DFT results

HSE06-D3(BJ)//r²SCAN+rVV10 gives the reaction O-H* + Ta(NMe2)5 → O-Ta(NMe2)4* + HNMe2 (first ligand exchange) on α-cristobalite SiO2(101) with 4.9 single Si-OH groups per nm² (cell cross-section 1.63 nm² parallel to the surface) (remark: not checked against measurements) an adsorption energy prior to reaction, negative for binding of -0.96 eV, a reaction energy from separated reactants to separated products of -1.27 eV, a reaction energy at the most stable site found, from separated reactants to separated products of -1.66 eV, a pre-desorption reaction energy, from separated reactants to adsorbed products of -1.87 eV and an energy needed to release the adsorbed product into the gas phase of 0.60 eV. rev-vdW-DF2//r²SCAN+rVV10 predicts that the etch step (*Si)2(*SiH)SiF + HF(g) → (*Si)2SiF2 + *SiH2 (HF breaking the Si-Si dimer bond) on Si(100)-(2×1) slab fully H-capped at the dimers, one H per dimer atom (simulation cell with a 1.18 nm² cross-section parallel to the surface) (remark: not checked against measurements) has a pre-reaction adsorption energy, negative for a bound state of -0.34 eV and a ΔE from the separated reactants to the product of -1.43 eV.